DFT results

| formula | space group | case | method | superconducting temperature with 0.05 holes per atom in r2SCAN [K] | superconducting temperature by anisotropic theory with 0.05 holes per atom in r2SCAN [K] | electron-phonon coupling λ with 0.05 holes per atom in r2SCAN | logarithmic mean energy of the phonons that couple with 0.05 holes per atom in r2SCAN [meV] |
|---|---|---|---|---|---|---|---|
| Hg3SeS2 | C2 | carriers: holes, per-atom: 0.05 | r2SCAN meta-GGA | 0.0 | 0.0 | 0.18 | 5.2 |
| germanium diarsenide | Pmc2_1 | carriers: holes, per-atom: 0.05 | r2SCAN meta-GGA | 0.0 | 0.0 | 0.27 | 8.7 |
| MgSn4Te5 | I4/m | carriers: holes, per-atom: 0.05 | r2SCAN meta-GGA | 0.6 | 0.7 | 0.44 | 8.8 |
| PbBiCuSnSe4 | R3m | carriers: holes, per-atom: 0.05 | r2SCAN meta-GGA | 0.1 | 0.2 | 0.35 | 8.6 |